DFT results

Task: estimate the transition-state theory on HSE06-D3(BJ)//r2SCAN+rVV10 result for the reaction SiH3Cl → SiH3* + Cl* on bare Ge(100), with buckled dimers (p(2×2)) (1.28 nm² cell, gas at 10 Pa) (remark: r2SCAN+rVV10 missed its lab check on sticking probabilities; a by-product's leaving isn't counted; a lower path may exist; the product can fall back, so it assumes a further step that takes 1 s).
Answer: log10(net TOF / s⁻¹) at 150 °C, without competing reactions 3.3, log10(net TOF / s⁻¹) at 250 °C, without competing reactions 2.2, log10(net TOF / s⁻¹) at 350 °C, without competing reactions 0.2 and log10(net TOF / s⁻¹) at 450 °C, without competing reactions -1.3

Q: What does transition-state theory on rev-vdW-DF2//r2SCAN+rVV10 give for the reaction OctPO3H2 → C8H18O3P* + H* (by O-H scission, opening one of the surface's Si-O bonds; OctPO3H2 = octylphosphonic acid) on methylated amorphous SiO2 (a model of SiOCH), with 2.8 Si-CH3 and 1.4 OH per nm² (2.90 nm² cell, gas at 10 Pa) (remark: this method missed its lab check on sticking probabilities; one patch of a glass that a learned potential made; the product can fall back, so it assumes a further step that takes 1 s; the slab may have a lower form; with estimated vibrations)?
A: The log10(net TOF / s⁻¹) at 150 °C, without competing reactions is -16.6, the log10(net TOF / s⁻¹) at 250 °C, without competing reactions is -16.9, the log10(net TOF / s⁻¹) at 350 °C, without competing reactions is -17.1 and the log10(net TOF / s⁻¹) at 450 °C, without competing reactions is -17.3.

Task: estimate the transition-state theory on HSE06-D3(BJ)//r2SCAN+rVV10 result for the reaction C4H11N* → C4H8 + H2N* + H* at a full inhibitor layer of butylamine (bound by BuNH2 → C4H11N*; 1.7 per nm²) on NH<sub>2</sub>/NH-terminated amorphous Si<sub>3</sub>N<sub>4</sub> (4.3 NH<sub>2</sub>/nm², 4.3 NH/nm²) (simulation cell cross-section 1.16 nm²) (remark: r2SCAN+rVV10 missed its lab check on layers' densities and losses; its edge-sharing tetrahedra may be unusually reactive; one patch of a glass that a learned potential made; other bonds change too; the initial surface has a lower form; the loss may only thin the layer; the slab has a lower form).
Answer: log10(net TOF / s⁻¹) at 150 °C, without competing reactions -5.9, log10(net TOF / s⁻¹) at 250 °C, without competing reactions -2.4, log10(net TOF / s⁻¹) at 350 °C, without competing reactions 0.1 and log10(net TOF / s⁻¹) at 450 °C, without competing reactions 1.9

Q: What does transition-state theory on r2SCAN+rVV10 give for the reaction Si-H* + PH2(tBu) → Si-PH2* + isobutane (PH2(tBu) = (tert-butyl)phosphine) on hydrogen-terminated silicon (110) surface with one H atom on each topmost Si (surface cell area 1.25 nm², p = 10 Pa) (remark: this method missed its lab check on sticking probabilities; from a constrained structure, not a true saddle; with estimated vibrations)?
A: The log10(net TOF / s⁻¹) at 150 °C, without competing reactions is -39.1, the log10(net TOF / s⁻¹) at 250 °C, without competing reactions is -31.6, the log10(net TOF / s⁻¹) at 350 °C, without competing reactions is -26.5 and the log10(net TOF / s⁻¹) at 450 °C, without competing reactions is -22.8.

Task: estimate the transition-state theory on optB88-vdW//r2SCAN+rVV10 result for the reaction WCl5 → WCl4* + Cl* at a full inhibitor layer of acetylacetone (enol) (bound by Hacac → C5H7O2* + ½ H2; 3.4 per nm²) on clean TiN(100) surface (surface cell area 1.78 nm², p = 10 Pa) (remark: not checked against measurements; each molecule is taken to wait as the bound ion; the adsorbed precursor is ionized, so this holds only at about one per cell; the product can fall back, so it assumes a further step that takes 1 s; with estimated vibrations).
Answer: log10(net TOF / s⁻¹) at 250 °C, without competing reactions -10.4, log10(net TOF / s⁻¹) at 400 °C, without competing reactions -10.2 and log10(net TOF / s⁻¹) at 550 °C, without competing reactions -11.0

Q: What does transition-state theory on r2SCAN+rVV10 give for the reaction Mo(CO)6 → Mo(CO)5* + CO at a full inhibitor layer of 2,2,6,6-tetramethyl-3,5-heptanedione (enol) (bound by Hthd + OH* → C11H19O2* + H2O; 1.8 per nm²) on non-crystalline Al<sub>2</sub>O<sub>3</sub> with 7.2 surface OH groups per square nanometer (surface cell area 1.11 nm², p = 10 Pa) (remark: not checked against measurements; a structure isn't fully relaxed; from a constrained structure, not a true saddle; one patch of a glass that a learned potential made; the final products' energy is unknown; the slab has a lower form; with estimated vibrations)?
A: The log10(net TOF / s⁻¹) at 150 °C, without competing reactions is -52.7, the log10(net TOF / s⁻¹) at 250 °C, without competing reactions is -42.7 and the log10(net TOF / s⁻¹) at 350 °C, without competing reactions is -35.9.

Q: What does transition-state theory on rev-vdW-DF2//r2SCAN+rVV10 give for the reaction BuPO3H2 → C4H10O3P* + H* (by C-H scission; BuPO3H2 = butylphosphonic acid) on clean Ru(0001) (surface cell area 1.01 nm², p = 10 Pa) (remark: this method missed its lab check on sticking probabilities; assumes that the H is carried off; crowded by its periodic images; with estimated vibrations)?
A: The log10(net TOF / s⁻¹) at 150 °C, without competing reactions is 4.3, the log10(net TOF / s⁻¹) at 250 °C, without competing reactions is 4.3, the log10(net TOF / s⁻¹) at 350 °C, without competing reactions is 4.2 and the log10(net TOF / s⁻¹) at 450 °C, without competing reactions is 3.9.

Q: What does transition-state theory on HSE06-D3(BJ)//r2SCAN+rVV10 give for the reaction [C2H5O]* + Ru(EtCp)2 → EtCp* + [C2H5O]Ru(EtCp) (Ru(EtCp)2 = bis(ethylcyclopentadienyl)ruthenium) at a full inhibitor layer of ethanol (bound by EtOH + OH* → C2H5O* + H2O; 5.6 per nm²), less one molecule per cell, on Cu<sub>2</sub>O(100) with bridging OH at an areal density of 5.6/nm², standing in for copper's native oxide (surface cell area 1.43 nm², p = 10 Pa) (remark: not checked against measurements; from a constrained structure, not a true saddle; the final products' energy is unknown; with estimated vibrations)?
A: The log10(net TOF / s⁻¹) at 150 °C, without competing reactions is -50.5, the log10(net TOF / s⁻¹) at 250 °C, without competing reactions is -41.0 and the log10(net TOF / s⁻¹) at 350 °C, without competing reactions is -34.4.

Q: What does transition-state theory on rev-vdW-DF2//r2SCAN+rVV10 give for the reaction [C2H5O]* + MoO2Cl2 → Cl* + [C2H5O]MoO2Cl at a full inhibitor layer of ethanol (bound by EtOH + OH* → C2H5O* + H2O; 5.9 per nm²) on non-crystalline HfO<sub>2</sub> with 6.7 surface OH groups per square nanometer (surface cell area 1.19 nm², p = 10 Pa) (remark: not checked against measurements; from a constrained structure, not a true saddle; in the adsorbed product the ligand only bridges to the surface; one patch of a glass that a learned potential made; the constraint may raise the top; with estimated vibrations)?
A: The log10(net TOF / s⁻¹) at 250 °C, without competing reactions is -2.1, the log10(net TOF / s⁻¹) at 400 °C, without competing reactions is -1.8 and the log10(net TOF / s⁻¹) at 550 °C, without competing reactions is -1.6.

Q: What does transition-state theory on HSE06-D3(BJ)//r2SCAN+rVV10 give for the reaction O-H* + MoCl5 → O-MoCl4* + HCl at a full inhibitor layer of bis(dimethylamino)dimethylsilane (bound by SiMe2(NMe2)2 + H* → SiC4H12N* + C2H7N; 2.0 per nm²) on non-crystalline TiO<sub>2</sub> with 4.1 surface OH groups per square nanometer (surface cell area 1.46 nm², p = 10 Pa) (remark: not checked against measurements; its electronic state is in doubt; one patch of a glass that a learned potential made; the adsorbed precursor is ionized, so this holds only at about one per cell; with estimated vibrations)?
A: The log10(net TOF / s⁻¹) at 250 °C, without competing reactions is 2.6, the log10(net TOF / s⁻¹) at 400 °C, without competing reactions is 2.0 and the log10(net TOF / s⁻¹) at 550 °C, without competing reactions is 1.6.

Task: estimate the transition-state theory on r2SCAN+rVV10 result for the reaction ZrCl4 → ZrCl3* + Cl* at a full inhibitor layer of aniline (bound by aniline → C6H6N* + ½ H2; 2.0 per nm²), less one molecule per cell, on bare W(110) (1.48 nm² cell, gas at 10 Pa) (remark: not checked against measurements; the product can fall back, so it assumes a further step that takes 1 s; with estimated vibrations).
Answer: log10(net TOF / s⁻¹) at 150 °C, without competing reactions -2.6, log10(net TOF / s⁻¹) at 250 °C, without competing reactions -2.1 and log10(net TOF / s⁻¹) at 350 °C, without competing reactions -1.8

Q: What does transition-state theory on r2SCAN+rVV10 give for the reaction NH2* + BuSH → SBu* + NH3 (BuSH = butanethiol) on AlN(0001), with NH2 on three in four of the top Al atoms and NH3 on the rest (1.00 nm² cell, gas at 10 Pa) (remark: this method missed its lab check on sticking probabilities; the polar slab has an unscreened field; the saddle may be that of another motion)?
A: The log10(net TOF / s⁻¹) at 150 °C, without competing reactions is -18.6, the log10(net TOF / s⁻¹) at 250 °C, without competing reactions is -15.1, the log10(net TOF / s⁻¹) at 350 °C, without competing reactions is -12.6 and the log10(net TOF / s⁻¹) at 450 °C, without competing reactions is -10.8.

Task: estimate the transition-state theory on r2SCAN+rVV10 result for the reaction C5H13O2Si* → C3H7* + C2H6O2Si* at a full inhibitor layer of trimethoxy(propyl)silane (bound by Si(nPr)(OMe)3 → SiC5H13O2* + CH2O* + ½ H2; 2.0 per nm²) on clean Mo(110) (simulation cell cross-section 1.54 nm²) (remark: this method missed its lab check on layers' densities and losses; a higher saddle may lie on the way; other bonds change too; the product can fall back, so it assumes a further step that takes 1 s; the products may lie far above their lowest places).
Answer: log10(net TOF / s⁻¹) at 150 °C, without competing reactions -3.0, log10(net TOF / s⁻¹) at 250 °C, without competing reactions -2.4, log10(net TOF / s⁻¹) at 350 °C, without competing reactions -2.0 and log10(net TOF / s⁻¹) at 450 °C, without competing reactions -1.8

Q: What does transition-state theory on r2SCAN+rVV10 give for the reaction [C6H6N]* + SiH2I2 → I* + [C6H6N]SiH2I at a full inhibitor layer of aniline (bound by aniline → C6H6N* + ½ H2; 5.4 per nm²) on bare Cu(111) (1.48 nm² cell, gas at 10 Pa) (remark: not checked against measurements; a lower path may exist; from a constrained structure, not a true saddle; the final products' energy is unknown; with estimated vibrations)?
A: The log10(net TOF / s⁻¹) at 250 °C, without competing reactions is -44.3, the log10(net TOF / s⁻¹) at 400 °C, without competing reactions is -34.2 and the log10(net TOF / s⁻¹) at 550 °C, without competing reactions is -27.7.

Q: What does transition-state theory on HSE06-D3(BJ)//r2SCAN+rVV10 give for the reaction Ru(tmm)(CO)3 → Ru(tmm)(CO)2* + CO (Ru(tmm)(CO)3 = tricarbonyl(trimethylenemethane)ruthenium) at a full inhibitor layer of butanethiol (bound by BuSH + OH* → C4H9S* + H2O; 3.0 per nm²) on hydroxylated m-ZrO<sub>2</sub>(-111) surface (4.5 bridging OH/nm²) (surface cell area 1.33 nm², p = 10 Pa) (remark: not checked against measurements; a spectator ligand has slipped on or left its metal; an unconfirmed saddle; the separated products may be too high; with estimated vibrations)?
A: The log10(net TOF / s⁻¹) at 150 °C, without competing reactions is -14.8, the log10(net TOF / s⁻¹) at 250 °C, without competing reactions is -12.1 and the log10(net TOF / s⁻¹) at 350 °C, without competing reactions is -10.3.

Q: What does transition-state theory on rev-vdW-DF2//r2SCAN+rVV10 give for the reaction O-H* + butanal → O-(butanal·H)* on amorphous WO<sub>3</sub> with 4.1 OH/nm² (model of the native oxide on W) (surface cell area 1.46 nm², p = 10 Pa) (remark: this method missed its lab check on sticking probabilities; one patch of a glass that a learned potential made; the product can fall back, so it assumes a further step that takes 1 s)?
A: The log10(net TOF / s⁻¹) at 150 °C, without competing reactions is -8.3, the log10(net TOF / s⁻¹) at 250 °C, without competing reactions is -9.5, the log10(net TOF / s⁻¹) at 350 °C, without competing reactions is -10.4 and the log10(net TOF / s⁻¹) at 450 °C, without competing reactions is -11.0.